First-principles data

r2SCAN predicts that NaO₃(010) (Imm2) (13.5 Å film) has a density of states within about 0.2 eV of the Fermi level of 0.345 states/eV per atom.
PBEsol gives the (001) surface of Cr2Hf2C3 (C2/m) (9.7 Å film) a density of states within about 0.2 eV of the Fermi level of 0.634 states/eV per atom, a spin polarisation near the Fermi level of -13.71 % and a largest spin moment on one atom of 1.086 μB.
vdW-DF-cx gives TiIrAl₂(100) (I4̄m2) (5.8 Å film) a density of states within about 0.2 eV of the Fermi level of 0.673 states/eV per atom.
HSE06 predicts that a (10-10) film of Zr3C2N (about 8 Å thick ({211} on the underlying cubic axes)) has a density of states within about 0.2 eV of the Fermi level of 0.419 states/eV per atom.
rVV10 gives the (110) surface of AgAuSn (F-43m) (6.8 Å film) a density of states within about 0.2 eV of the Fermi level of 0.470 states/eV per atom.
PBEsol gives CoPt₃Cu₂(110) (Pmm2) (8.7 Å film) a density of states within about 0.2 eV of the Fermi level of 1.075 states/eV per atom, a spin polarisation near the Fermi level of -36.46 % and a largest spin moment on one atom of 1.966 μB.
HISS gives LaCoBC (P4/nmm) (remark: doubtful: the cells may be in different spin or electronic states, so their differences needn't come from the stated change) a density of states within about 0.2 eV of the Fermi level of 0.347 states/eV per atom, a spin polarisation near the Fermi level of -55.04 % and a largest spin moment on one atom of 1.681 μB.
HSE06 gives Pt₄Au₅(110) (I4/mmm) (6.0 Å film) a density of states within about 0.2 eV of the Fermi level of 0.470 states/eV per atom.